Computed values

DFT (r2SCAN) run on Ti3CuZn2 (space group P4/mmm), neutral titanium vacancy (V_Ti) (next to 4 Cu, 4 Ti and 4 Zn), 24-atom cell finished: density of states within about 0.4 eV of the Fermi level = 1.103 states/eV per atom
hybrid DFT (HSE06) run on LaAg2Sn2 (space group I4/mmm) finished: density of states within about 0.4 eV of the Fermi level = 0.227 states/eV per atom
hybrid DFT (HSE06) run on Hf4FePt (space group P4/mcc) finished: density of states within about 0.4 eV of the Fermi level = 0.687 states/eV per atom
hybrid DFT (HSE06) run on Sc4CuC2Sb (space group P-6m2), substitutional lead on the antimony site (Pb_Sb), 1 in 4 (remark: doubtful: the cells may differ in a second way, such as a distortion that only some of them made, so their differences needn't come from the stated change) finished: density of states within about 0.4 eV of the Fermi level = 0.413 states/eV per atom
hybrid DFT (HSE06) run on Sc2IrNi3 (space group R-3m), Mn substituting for Sc, 1 in 8 (remark: doubtful: the cell isn't fully relaxed) finished: density of states within about 0.4 eV of the Fermi level = 0.442 states/eV per atom, spin polarisation near the Fermi level = -28.39 %, net spin moment of the cell = 10.88 μB, largest spin moment on one atom = 4.399 μB
HSEsol run on Mo3WReS9Te (space group Cm) finished: density of states within about 0.4 eV of the Fermi level = 0.230 states/eV per atom, spin polarisation near the Fermi level = 13.65 %, largest spin moment on one atom = 0.584 μB
DFT (PBEsol) run on Sr2CaZn9 (space group C2/m), neutral zinc vacancy (V_Zn) (site 1 of 3), 36-atom cell finished: density of states within about 0.4 eV of the Fermi level = 0.480 states/eV per atom
vdW-DF run on Mg4LaZn8 (space group C2/m), Cd substituting for Mg, 1 in 8 finished: density of states within about 0.4 eV of the Fermi level = 0.292 states/eV per atom
r²SCAN+SOC run on Sn5Ge2Si5 (space group P3m1), neutral silicon-on-germanium antisite defect (Si_Ge) (site 2 of 2), 36-atom cell finished: density of states within about 0.4 eV of the Fermi level = 0.070 states/eV per atom
DFT (r2SCAN) run on Au6In (space group P4/mmm), substitutional cadmium on the indium site (Cd_In), 1 in 4 (remark: doubtful: the k-mesh, or the interpolation on it, may be too coarse) finished: density of states within about 0.4 eV of the Fermi level = 0.298 states/eV per atom
DFT (PBEsol) run on Hf3Zr3CN3 (space group Cm), substitutional vanadium on the hafnium site (next to 3 N), 1 in 9 finished: density of states within about 0.4 eV of the Fermi level = 0.541 states/eV per atom
N12 run on BaGaP2O8 (space group C2/m), substitutional silicon on the phosphorus site (Si_P), 1 in 6 finished: density of states within about 0.4 eV of the Fermi level = 0.786 states/eV per atom
r²SCAN+rVV10 run on cubic perovskite strontium ferrate(IV) finished: density of states within about 0.4 eV of the Fermi level = 0.171 states/eV per atom, spin polarisation near the Fermi level = 3.83 %, largest spin moment on one atom = 3.226 μB [experimental value: ordered moment = 2.7 μB (cubic perovskite, for Fe, spiral order, near-stoichiometric oxygen)]
HSE12s run on AgSO4 (silver(II) sulphate) (space group I-4) finished: density of states within about 0.4 eV of the Fermi level = 0.378 states/eV per atom
AM05 run on K3ScTa2O9 (space group P-3m1), W substituting for Ta, 1 in 6 finished: density of states within about 0.4 eV of the Fermi level = 0.508 states/eV per atom
r²SCAN+SOC run on BaAg2Sn2 (space group Fmmm) finished: density of states within about 0.4 eV of the Fermi level = 0.380 states/eV per atom
r²SCAN+SOC run on La9Al3N2 (space group P-3m1), Cd substituting for Al (site 2 of 2), 1 in 6 finished: density of states within about 0.4 eV of the Fermi level = 0.837 states/eV per atom
hybrid DFT (HSE06) run on RuRh2Pt (space group I-4m2), neutral platinum-on-rhodium antisite defect (Pt_Rh) (site 1 of 2), 32-atom cell finished: density of states within about 0.4 eV of the Fermi level = 0.880 states/eV per atom
DFT (r2SCAN) run on TaIrRhZn (space group I-4m2), neutral tantalum vacancy (V_Ta), 32-atom cell finished: density of states within about 0.4 eV of the Fermi level = 0.374 states/eV per atom
hybrid DFT (HSE06) run on Sr3In2Sn2 (space group Immm), Al substituting for Sn, 1 in 10 finished: density of states within about 0.4 eV of the Fermi level = 0.273 states/eV per atom
r²SCAN-L run on Sc4Rh7Ge6 (space group Im-3m) finished: density of states within about 0.4 eV of the Fermi level = 0.435 states/eV per atom
r²SCAN+SOC run on Zr2Zn3Al3 (space group Pmmm), Ti substituting for Zr, 1 in 8 finished: density of states within about 0.4 eV of the Fermi level = 0.282 states/eV per atom
DFT (PBEsol) run on BaMg6Al2 (space group P4/mmm) finished: density of states within about 0.4 eV of the Fermi level = 0.429 states/eV per atom, shear modulus (Hill average) = 25.87 GPa, Young's modulus (Hill average) = 63.39 GPa, elastic constant C11 = 75.71 GPa, elastic constant C12 = 12.42 GPa, elastic constant C13 = 29.32 GPa
TM run on MgPd7As2Te2 (space group I4/mmm) finished: density of states within about 0.4 eV of the Fermi level = 0.412 states/eV per atom